DFT results

| crystal | space group | system | theory | result |
|---|---|---|---|---|
| BaPt2SnSb | P21/m | 121Sb Mössbauer spectrum | r²SCAN | Sb Mössbauer isomer shift with respect to InSb 0.89 mm/s; signed quadrupole coupling constant (QCC) of Sb -2.35 mm/s; electric field gradient Vzz at Sb 5.35 ×10²¹ V/m²; Sb-site field-gradient asymmetry parameter 0.11 |
| Sc₂NiRh₃ | R3̄m, #166 | - | r²SCAN | average Bader charge of Sc 1.59 e; average Bader charge of Ni -0.31 e; average Bader charge of Rh -0.96 e |